First-principles data

## Li4AgCl5 (space group P21)
DFT (r2SCAN) results
total magnetic moment per atom: 0.0 μ_B/atom

## Si4P3H7 (space group No. 146)
DFT (r2SCAN) results
total magnetic moment per atom: 0.0 μ_B/atom

## Co3F7 (space group No. 2)
r2SCAN+U results
remark: the magnetic order is undecided
total magnetic moment per atom: 0.2 μ_B/atom

## Li2CoMnS4 (space group No. 82)
DFT (r2SCAN) results
total magnetic moment per atom: 0.0 μ_B/atom

## CdAsO2Cl (space group No. 4)
HSE06+D3 results
total magnetic moment per atom: 0.0 μ_B/atom

## PdP2O6 (space group No. 53)
DFT (PBE) results
total magnetic moment per atom: 0.0 μ_B/atom

## SrNdFeO4 (space group No. 107)
r2SCAN+U results
remark: 4f moments left out
total magnetic moment per atom: 0.0 μ_B/atom

## InSbS3 (space group Pnma)
rev-vdW-DF2 results
total magnetic moment per atom: 0.0 μ_B/atom

## La5Ni2Sn (space group Ima2)
DFT (PBEsol) results
total magnetic moment per atom: 0.0 μ_B/atom

## Mg2OsH4 (space group Cmcm)
r2SCAN+rVV10 results
total magnetic moment per atom: 0.0 μ_B/atom

## LiMn5O6 (space group C222)
r2SCAN+U results
total magnetic moment per atom: 0.3 μ_B/atom

## Ba2LuMoO6 (space group No. 71)
r2SCAN+U results
total magnetic moment per atom: 0.0 μ_B/atom

## AgLaO3 (space group No. 57)
DFT (PBE) results
total magnetic moment per atom: 0.0 μ_B/atom

## needle-like SrHfSe3 (space group Pnma)
r2SCAN+rVV10 results
total magnetic moment per atom: 0.0 μ_B/atom

## NaMn2O3(OH) (space group No. 11)
r2SCAN+U+rVV10 results
total magnetic moment per atom: 0.0 μ_B/atom

## Tl2SrO4 (space group No. 62)
hybrid DFT (HSE06) results
total magnetic moment per atom: 0.0 μ_B/atom

## KSb(PO4)2 (space group No. 12)
DFT (r2SCAN) results
total magnetic moment per atom: 0.0 μ_B/atom

## Li2TiN2 (space group No. 137)
DFT (r2SCAN) results
total magnetic moment per atom: 0.0 μ_B/atom

## SrGa4As4 (space group No. 164)
DFT (PBE) results
total magnetic moment per atom: 0.0 μ_B/atom

## Yb2Ga3Pb3 (space group Pmmm)
DFT (r2SCAN) results
total magnetic moment per atom: 0.0 μ_B/atom

## CaHgSn (space group P63mc)
DFT (PBE) results
total magnetic moment per atom: 0.0 μ_B/atom

## La4O4SeS (space group No. 12)
DFT (PBE) results
total magnetic moment per atom: 0.0 μ_B/atom

## BaZnAl (space group No. 51)
r2SCAN+rVV10 results
total magnetic moment per atom: 0.0 μ_B/atom

## PbHfO3 (space group No. 33)
DFT (PBE) results
total magnetic moment per atom: 0.0 μ_B/atom